Simulation summary

At the r²SCAN level, CaSbS2Br in Pnma shows a pressure coefficient of the mean refractive index of 40.14 10⁻³ per GPa, a max. stress optical coefficient (SOC) of 47.62 per TPa, a maximum acousto-optic figure of merit M2 for longitudinal waves of 111.38 10⁻¹⁵ s³/kg and a highest value of the Brillouin figure n⁷p²/(ρv) of 3688.2 10⁻⁹ m² s/kg.